{"formula": "rhombohedral bismuth triiodide", "sg": "R-3, #148", "case": "2D form, layer count 3", "xc": "PET-MAD-S 1.6+D3(BJ) (machine-learned potential)", "cleavage energy [J/m2]": 0.20}
{"formula": "Zr2TiSi3O12", "sg": "P2", "xc": "MACE-MPA-0+D3(BJ) (machine-learned potential)", "volume [Å³/atom]": 15.8}
{"formula": "β-zirconium nitride bromide", "case": "2D form, layer count 2", "xc": "DFT-LDA", "electron affinity [eV]": 4.92}
{"formula": "chalcopyrite CuGaS2", "sg": "I-42d", "case": "(110) surface, 7.5 Å film", "xc": "r²SCAN", "ionization energy [eV]": 5.47}